First-principles data

La8 Sn1 Zn2 (space group C2/m) was studied in r2SCAN meta-GGA, where its reflectivity at 450 nm equals 62 %, its reflectivity at 550 nm equals 64 %, its reflectivity at 633 nm equals 65 % and its reflectivity at 650 nm equals 66 %.

Within r2SCAN+rVV10, BaAg2Sb2 (space group P4/nmm) is found to have a reflectivity at 450 nm of 46 %, a reflectivity at 550 nm of 39 %, a reflectivity at 633 nm of 36 % and a reflectivity at 650 nm of 34 %.